crystal, symmetry, theory, ρλ along the c-axis [10⁻¹⁶ Ω m²]
Au3Li, P4/mmm, DFT (r2SCAN), 14.62